First-principles data

Compound	Space group	System	Theory	Remark	Result
P$_{2}$O$_{5}$	#43	hole self-trapping	r²SCAN	-	trapping energy 1.31 eV; level above valence band 3.01 eV; distortion energy 1.70 eV; hopping barrier 0.14 eV
MgB$_{2}$S$_{4}$O$_{16}$	#15	(001) face, O-terminated, with SO beneath, from the bulk band edges	r²SCAN	-	electron affinity 2.47 eV
NdBi$_{2}$O$_{4}$Br	#123	selenium dopant on a bromine site (SeBr)	r2SCAN with HSE06 band edges	further charges may be stable	zero phonon line (electron capture at charge 0) 1.03 eV; relaxation energy (electron capture at charge 0) 0.41 eV; mean phonon energy (electron capture at charge 0) 36 meV; lower bound on the Huang Rhys factor (electron capture at charge 0) 11.6; classical barrier to nonradiative capture (electron capture at charge 0) 0.23 eV; emission peak if radiative (electron capture at charge 0) 0.62 eV
RhSbS3	Pnma	Sb vacancy	r2SCAN with HSE06 band edges	further charges may be stable	unpaired electrons (charge +1) 0.00; unpaired electrons (charge -1) 0.00; unpaired electrons (charge -2) 1; unpaired electrons (charge -3) 0.00
Zr$_{2}$Al$_{4}$C$_{5}$	#166	(0001) face, Al-terminated, with C beneath	r²SCAN	-	surface energy 1.19 J/m2
double perovskite Ba$_{2}$YSbO$_{6}$	#225	fluorine dopant on an oxygen site (FO)	r2SCAN with HSE06 band edges	-	zero phonon line (hole capture at charge -1) 3.81 eV; relaxation energy (hole capture at charge -1) 1.52 eV; mean phonon energy (hole capture at charge -1) 56 meV; lower bound on the Huang Rhys factor (hole capture at charge -1) 27.2; classical barrier to nonradiative capture (hole capture at charge -1) 0.87 eV; emission peak if radiative (hole capture at charge -1) 2.30 eV
Ag$_{2}$InAlSe$_{4}$	#82	silver monovacancy (VAg), 2c position, (x, y, z) = (0, 0.5, 0.25), growth chemical potentials minimizing the defect's E$_{form}$	r2SCAN+rVV10 with HSE06 band edges	-	formation energy with Fermi level in mid gap 0.16 eV
monoclinic HfO$_{2}$	#14	fluorine at an interstitial site adjacent to a nitrogen dopant on an oxygen site (F$_{i}$–N$_{O}$)	HSE06	N_O–F_i(+4) can rearrange into a lower defect; the host may rearrange around N_O–F_i(+4); N_O–F_i can rearrange into a lower defect; the host may rearrange around N_O(+6); N_O(+6) may not be converged; F_i(+1) can rearrange into a lower defect; F_i can rearrange into a lower defect	binding energy (positive if they attract) (Fermi level at the host's own trapped hole's level) 1.10 eV
Ba$_{2}$CaF$_{6}$	#71	neodymium dopant on a calcium site (NdCa), optimal growth conditions for forming the defect	r2SCAN with HSE06 band edges	further charges may be stable	formation energy with Fermi level in mid gap -2.83 eV
ZnIn$_{2}$SnO$_{6}$	#146	zinc diffusion via vacancies, ion charge: 2, path: the easiest that leads in all three directions	r2SCAN on a learned potential's paths	-	migration barrier in all three directions 5.79 eV
NbS$_{2}$Cl$_{2}$	#12	(001) face, S-terminated, with 2 Cl, S and 2 Nb beneath	r2SCAN+rVV10	-	cleavage energy 16.4 meV/Å²; tensile surface stress averaged over directions 0.0 N/m
Ca$_{3}$Ge$_{0.619}$Sn$_{0.381}$O	#221	random substitutional alloy	HSE06	-	calculated band gap 0.44 eV